Computed values

crystal  space group  case  functional  result
NbTi3C2Si2  No. 25  neutral antisite silicon on the niobium sublattice (SiNb), 32-atom supercell  DFT-LDA  density of states within about 0.4 eV of the Fermi level 0.576 states/eV per atom
ordered SnS1.5Se0.5  No. 156  substitutional fluorine impurity at the sulfur site (FS) (site 6 of 6), 1-in-18 replacement  PBE0  calculated gap between filled and empty levels 0.000 eV
LaYTa2O8  No. 5  -  MACE-MPA-0 (machine-learned potential)  shear modulus (Hill average) 61.22 GPa; Young's modulus (Hill average) 160.0 GPa; highest zone-centre vibration of the computed cell 773.9 cm⁻¹
ordered Zn0.5Cd0.5Rh2O4  No. 216  -  r2SCAN meta-GGA  volume 11.7 Å³/atom